Task: estimate the LC-ωPBE result for a Si dangling bond (backed by two Si and one Ge, a model of the Pb1 centre) near the interface of SiO2 on Si0.5Ge0.5(001) strained to Si (1.0 Å into the Si0.5Ge0.5 from interface 1, total charge 0, reaction: Si• + H2O → Si-OH + H) (remark: one path at one site in one model; the bonds that change differ from those named; the released atom ends up bonded, not free; an end point may not be fully relaxed; not checked against measurements).
Answer: E<sub>IS</sub> − E(DB⁰) − E(H<sub>2</sub>O, gas) -0.09 eV and transition-state energy relative to the isolated neutral dangling bond and gas-phase H<sub>2</sub>O 1.74 eV

Task: estimate the RPBE result for a Si dangling bond (backed by three Si) near the interface of SiO2 on Si(001) (model 3) (0.8 Å into the Si from interface 2, total charge 0, reaction: Si• + H2O → Si-OH + H) (remark: one path at one site in one model; the bonds that change differ from those named; the released atom ends up bonded, not free; an end point may not be fully relaxed; the reactants have a lower arrangement; not checked against measurements).
Answer: E<sub>IS</sub> − E(DB⁰) − E(H<sub>2</sub>O, gas) 0.43 eV